- NbPt6Ni2, (100) film, about 11 Å thick (on the ordered crystal's own axes): r2SCAN work function 5.10 eV
- AlGeO₃(101̄0) slab [P3̄1m], 8.4 Å slab: vdW-DF computed band gap 3.07 eV